Simulation summary

In4NPAs2 in P-42m, tetragonal, neutral V_In, 32-atom cell, from the pure elements; r2SCAN+D3(BJ)-ATM; formation energy: 3.55 eV
Y2Ir3AuSi4 in C222, orthorhombic, neutral Si_Au, 40-atom cell, from the pure elements; vdW-DF-cx (remark: doubtful: it includes the strain energy of another functional's geometry); formation energy: 0.16 eV
TiSnS4 in P3m1, trigonal, neutral S_i, 36-atom cell, from the pure elements; MACE-MPA-0+D3(BJ) (machine-learned potential); formation energy: 0.44 eV
Hf3ZrSb2As2 in P3m1, neutral Sb vacancy (next to 6 Hf), 32-atom cell, from the pure elements; N12 (remark: doubtful: it includes the strain energy of another functional's geometry); formation energy: 4.11 eV